At the DFT-PBEsol level, CrNbPt14 [P-1] shows a formation energy of -0.25 eV/atom.

At the LAK level, Au2C2N2SeTe [P3m1] (remark: doubtful: it includes the strain energy of another functional's geometry) shows a formation energy of 0.42 eV/atom.

According to PET-OMat-S (machine-learned potential), C2HgN2Se2 [P2_1/c] (remark: doubtful: it includes the strain energy of another functional's geometry) has a formation energy of 0.34 eV/atom.

At the DFT-PBEsol level, Mn6O [P-31m] shows a formation energy of -0.24 eV/atom.